Formula	Symmetry	System	Method	Remark	Formation energy E_f [eV]
Sr₄Pt₃Ga	Pmm2	neutral Ga_Pt (next to 2 Ga), pure-element reservoirs, 32-atom supercell	GGA-PBEsol	-	1.06
La3Pd	Cmcm	neutral Pd vacancy, 24-atom cell, Pd-rich	PET-MAD-S 1.6 (machine-learned potential)	-	1.98
Mg4Zn4S5Se3	P3m1	neutral Se vacancy (site 3 of 3), 48-atom cell, from the pure elements	AM05	doubtful: it includes the strain energy of another functional's geometry	3.45
NiAl₅	I4/mcm	neutral V_Ni, 48-atom supercell, Ni-rich conditions	vdW-DF-cx	doubtful: it includes the strain energy of another functional's geometry	2.68
Au₅Cu₇	C2/m	neutral V_Au (next to 5 Au and 7 Cu), 36-atom supercell, Cu-rich conditions	GGA-PBEsol	-	1.10
PtBiSb	P2₁3	neutral Sb_Bi, pure-element reservoirs, 24-atom supercell	PET-MAD-S 1.6 (machine-learned potential)	-	-0.34
Ti₂VGe₆	C222	neutral v_Ti, pure-element reservoirs, 36-atom supercell	r2SCAN meta-GGA	-	3.23
ordered Cd₀.₅Zn₀.₅S	P4̄m2	neutral Oᵢ, pure-element reservoirs, 32-atom supercell	MS-B86bl	doubtful: it includes the strain energy of another functional's geometry	0.45
Hf₂TiNi₄Si₄	Immm	neutral V_Si (next to 2 Hf, 6 Ni and 1 Ti), pure-element reservoirs, 33-atom supercell	HSE06 hybrid DFT	doubtful: it includes the strain energy of another functional's geometry	3.86
IrInO4	P2/c	neutral In-on-Ir antisite, 24-atom cell, from the pure elements	vdW-DF2	doubtful: it includes the strain energy of another functional's geometry	-0.58
ZnGa₂SnO₆	P3̄m1	neutral Sn_Ga, pure-element reservoirs, 40-atom supercell	optPBE-vdW	doubtful	1.71
Sc₈ZrN₆	R3̄	neutral V_Sc (6-fold site), pure-element reservoirs, 30-atom supercell	PET-MAD-S 1.6 (machine-learned potential)	-	3.86
ordered In₀.₄Ga₀.₆P	C2	neutral V_P (site 2 of 3), pure-element reservoirs, 30-atom supercell	HSE06 hybrid DFT	doubtful: it includes the strain energy of another functional's geometry	3.65
Mg₃Pd₁₂Ga	P4/mmm	neutral Nᵢ, pure-element reservoirs, 32-atom supercell	rev-vdW-DF2	doubtful: it includes the strain energy of another functional's geometry	1.37
In8PAs3Sb4	Pm	neutral As-on-Sb antisite (site 4 of 4), 32-atom cell, from the pure elements	r2SCAN meta-GGA	-	-0.29
TaSe₂H	R3m	neutral V_H, pure-element reservoirs, 28-atom supercell	HSE06+D3(BJ)	doubtful: it includes the strain energy of another functional's geometry	0.60
LaIrZn	Pnma	neutral V_La, pure-element reservoirs, 24-atom supercell	HSE06 hybrid DFT	doubtful: it includes the strain energy of another functional's geometry	4.04
Nb₂VCN₂	P3m1	neutral Nᵢ, pure-element reservoirs, 48-atom supercell	r2SCAN+rVV10	doubtful: it includes the strain energy of another functional's geometry	3.05
In3Al2AsSb4	Imm2	neutral Sb-on-In antisite (site 3 of 3), 30-atom cell, from the pure elements	PET-OMat-S (machine-learned potential)	-	1.28
TaNb₂WS₈	R3m	neutral Ta_Nb (site 2 of 2), pure-element reservoirs, 36-atom supercell	SCAN+rVV10	doubtful: it includes the strain energy of another functional's geometry	0.13
ordered Sn₀.₂₅Ge₀.₇₅Se₀.₈₇₅Te₀.₁₂₅	Pm	neutral V_Ge (site 3 of 6), pure-element reservoirs, 32-atom supercell	r2SCAN+rVV10	doubtful: the cells may differ in a second way, such as a distortion that only some of them made, so their differences needn't come from the stated change	1.88
ZrMoSi₄C₆	Pmm2	neutral V_Zr, pure-element reservoirs, 48-atom supercell	HSE06 hybrid DFT	doubtful: it includes the strain energy of another functional's geometry	3.27
Ba₃ScPb₂O₉	P3̄m1	neutral V_Pb, pure-element reservoirs, 30-atom supercell	r2SCAN meta-GGA	doubtful: the cell, or its vacuum, may be too small for this result	9.82
SrHf₃As₄	P6₃/mmc	neutral V_As (next to 6 Hf), pure-element reservoirs, 48-atom supercell	SevenNet-0 (machine-learned potential)	-	2.93